DFT results

Within r2SCAN-D4//ωB97X-D3(BJ), Nb(CH3O)5 + SiH3N(CH3)2 → Nb(N(CH3)2)(CH3O)4 + SiH3OCH3 (ligand exchange, gas phase) (remark: not checked against measurements) is found to have a heat of reaction ΔH at 298 K of 8.2 kJ/mol.
Within PW6B95-D3(BJ)//ωB97X-D3(BJ), the gas-phase formation of Al(CH3)2(PH2) and H2 from AlH(CH3)2 and PH3 by protonolysis is found to have a heat of reaction ΔH at 298 K of -38.6 kJ/mol.
the gas-phase formation of WBr2Cl3 and HBr from WBr3Cl2 and HCl by protonolysis was studied in ωB97M-V//ωB97X-D3(BJ) (remark: this method missed its lab check on transition metals' reaction enthalpies; strong spin-orbit coupling is left out), where its heat of reaction ΔH at 298 K equals 0.7 kJ/mol, its Gibbs free energy change for the reaction at 100 °C and 1 bar equals 1.9 kJ/mol, its Gibbs free energy change for the reaction at 200 °C and 1 bar equals 2.1 kJ/mol, its Gibbs free energy change for the reaction at 300 °C and 1 bar equals 2.2 kJ/mol and its Gibbs free energy change for the reaction at 400 °C and 1 bar equals 2.4 kJ/mol.
Within PW6B95-D3(BJ)//ωB97X-D3(BJ), the gas-phase abstraction Mo((CH3)3CN)2Cl2 + CH3 → Mo((CH3)3CN)2Cl + CH3Cl (remark: the same calculation in ωB97M-V missed its lab check on transition metals' reaction enthalpies) is found to have a heat of reaction ΔH at 298 K of 55.3 kJ/mol.
Within PW6B95-D3(BJ)//ωB97X-D3(BJ), the gas-phase protolysis Zn(C2H5)(OH) + H2O → Zn(OH)2 + C2H6 is found to have a heat of reaction ΔH at 298 K of -52.2 kJ/mol.
Within PBE0-D3(BJ)//ωB97X-D3(BJ), the gas-phase silylation WH2Cp2 + SiHCl3 → WH(SiCl3)Cp2 + H2 (remark: not checked against measurements) is found to have a heat of reaction ΔH at 298 K of -74.0 kJ/mol.
Within r2SCAN-D4//ωB97X-D3(BJ), the formation of RuH3(NH2)(PF3)3 from RuH2(PF3)3 and NH3 by gas-phase oxidative addition (remark: the same calculation in ωB97M-V missed its lab check on transition metals' reaction enthalpies; a species has a lower, rearranged form; a species is a high-lying triplet, not what would really form) is found to have a heat of reaction ΔH at 298 K of 235.8 kJ/mol.
Within ωB97M-V//ωB97X-D3(BJ), the gas-phase ligand exchange IrCl3 + SiH2I2 → IrCl2I + SiH2ClI (remark: not checked against measurements; strong spin-orbit coupling is left out) is found to have a heat of reaction ΔH at 298 K of -67.4 kJ/mol, a Gibbs free energy change for the reaction at 100 °C and 1 bar of -68.7 kJ/mol, a Gibbs free energy change for the reaction at 200 °C and 1 bar of -69.1 kJ/mol, a Gibbs free energy change for the reaction at 300 °C and 1 bar of -69.5 kJ/mol and a Gibbs free energy change for the reaction at 400 °C and 1 bar of -69.9 kJ/mol.